compound, system, method, remark, result
(0001) surface of β-Si3N4 with NH2 and NH coverages of 6.0 and 6.0 nm⁻², "N atom (in BClH3N2; bonded to H, B and N) of the adsorbed product of the step N-BCl2* + N2H4 → N-BCl(NHNH2)* + HCl (earlier: BCl3 binds at N-H and loses Cl as HCl), coverage = 0.67/nm2", HSE06 ΔSCF on r²SCAN+rVV10 geometries, "its lab check passed, but had no case like this; the product may have lower forms", "N 1s core ionization energy (relative to the vacuum level of the surface with no adsorbate, calibrated using one experimental peak) 403.46 eV; binding energy offset of the nitrogen 1s photoemission peak from the substrate's own peak 3.02 eV"
"bare Si(100), with buckled dimers (p(2×2))", "N atom (bonded to 2 C and Ta, and to Si of the surface; one of 2 alike) of intact adsorbed Ta(NtBu)(NEt2)3, coverage 0.42 per nm²", r²SCAN ΔSCF on r²SCAN+rVV10 geometries, "its lab check passed, but had no case like this; at best metastable, as a reacted form is lower", "N 1s core ionization energy (relative to the vacuum level of the surface with no adsorbate, calibrated using one experimental peak) 404.09 eV"
bare α-Al2O3(1-102), "N atom (bonded to 2 H and C, and to Al of the surface; donating an H bond to O) of intact adsorbed aniline, coverage 0.82 per nm²", PBEsol ΔSCF on r²SCAN+rVV10 geometries, -, "N 1s core ionization energy (relative to the vacuum level of the surface with no adsorbate, calibrated using one experimental peak) 405.81 eV"
hydroxylated m-ZrO2(-111) slab with 4.5 bridge-bonded OH per nm² of surface, "N atom (in C10H31N5Ta; bonded to H, 2 C and Ta; donating an H bond to O) of reacted Ta(NMe2)5 (turned into C10H31N5Ta (with H from the slab, on O)), coverage = 0.75/nm2", PBEsol ΔSCF on r²SCAN+rVV10 geometries, "its lab check passed, but had no case like this; other products may be lower", "N 1s core ionization energy (relative to the vacuum level of the surface with no adsorbate, calibrated using one experimental peak) 404.26 eV"
(101) surface of α-cristobalite SiO2 with a single-silanol density of 4.9 nm⁻², "N atom (in C4H12N2Sb; bonded to 2 C and Sb; one of 2 alike) of the adsorbed product of the step O-H* + Sb(NMe2)3 → O-Sb(NMe2)2* + HNMe2, coverage = 0.61/nm2", r²SCAN ΔSCF on r²SCAN+rVV10 geometries, "its lab check passed, but had no case like this; the product may have lower forms; less sure, as electrons probably drifted into a level that the hole pulls down", "N 1s core ionization energy (relative to the vacuum level of the surface with no adsorbate, calibrated using one experimental peak) 403.89 eV"
bare InP (110) substrate, "N atom (in H3N2; bonded to 2 H and N, and to In of the surface) of the adsorbed product of the step N2H4 → NHNH2* + H* (N2H4 dissociates at a bond to H), coverage = 0.68/nm2", r²SCAN ΔSCF on r²SCAN+rVV10 geometries, "its lab check passed, but had no case like this; the product may have lower forms", "N 1s core ionization energy (relative to the vacuum level of the surface with no adsorbate, calibrated using one experimental peak) 404.91 eV"
bare AlN(10-10), "surface N atom (bonded to 3 Al, and to Si of the adsorbate; 0.1 Å above the adsorbate-free surface's top heavy atom) beside intact adsorbed SiHCl3, coverage 1.08 per nm²", PBEsol ΔSCF on r²SCAN+rVV10 geometries, "its lab check passed, but had no case like this; partly dissociated, with a bond stretched by over 18%; at best metastable, as a reacted form is lower", "N 1s core ionization energy (relative to the vacuum level of the surface with no adsorbate, calibrated using one experimental peak) 402.43 eV; binding energy offset of the nitrogen 1s photoemission peak from the substrate's own peak 1.07 eV"
(111) face of TiN with NH filling all positions of the missing next nitrogen layer, "surface N atom (bonded to H and 3 Ti, and to Hf of the adsorbate; donating an H bond to O; level with the adsorbate-free surface's top heavy atom; one of 3 alike) beside intact adsorbed Hf(OMe)4, coverage = 1.08/nm2", r²SCAN ΔSCF on r²SCAN+rVV10 geometries, "its lab check passed, but had no case like this; an idealized termination", "N 1s binding energy (referenced to the Fermi level, calibrated to one measured line) 396.59 eV; binding energy offset of the nitrogen 1s photoemission peak from the substrate's own peak -0.63 eV; N 1s core-level shift excluding final-state screening, relative to the same line of the substrate -1.09 eV; core-hole screening contribution to the N 1s BE shift relative to the substrate signal 0.46 eV"
bare Co(0001), "N atom (bonded to 2 C) of intact adsorbed 1,2,4-triazole, coverage 1.19 per nm²", r²SCAN ΔSCF on r²SCAN+rVV10 geometries, "its lab check passed, but had no case like this; a charge-transfer final state, so the main line may lie higher", "N 1s binding energy (referenced to the Fermi level, calibrated to one measured line) 399.15 eV"
OH-terminated amorphous HfO2 (6.7 OH nm⁻²), "N atom (in C4H12HfN2; bonded to 2 C and Hf) of the adsorbed product of the step O-H* + O-Hf(NMe2)3* → (O)2Hf(NMe2)2* + HNMe2 (earlier: Hf(NMe2)4 binds at O-H and loses NMe2 as HNMe2), coverage = 0.84/nm2", HSE06 ΔSCF on r²SCAN+rVV10 geometries, "its lab check passed, but had no case like this; one small patch, and a learned potential made the glass; the product may have lower forms", "N 1s core ionization energy (relative to the vacuum level of the surface with no adsorbate, calibrated using one experimental peak) 402.08 eV"
bare C54-TiSi2(001), "N atom (bonded to 2 C and Ta; N-C 1.45 Å, N-Ta 1.98 Å) of intact adsorbed Ta(NMe2)5, coverage 0.64 per nm²", r²SCAN ΔSCF on r²SCAN+rVV10 geometries, "its lab check passed, but had no case like this; the thin slab distorts; the surface is metastable, as it has a lower form; at best metastable, as a reacted form is lower; the hole is probably overscreened in this small cell; a charge-transfer final state, so the main line may lie higher", "N 1s binding energy (referenced to the Fermi level, calibrated to one measured line) 399.44 eV"
Ru(0001) slab with H adatoms in threefold fcc sites at full monolayer coverage, "N atom (in a molecule with no bond to the surface; bonded to 2 C and Si) of intact adsorbed SiMe3(NEt2), coverage = 0.99/nm2", PBEsol ΔSCF on r²SCAN+rVV10 geometries, "its lab check passed, but had no case like this; at best metastable, as a reacted form is lower; the hole is probably overscreened in this small cell", "N 1s binding energy (referenced to the Fermi level, calibrated to one measured line) 397.76 eV"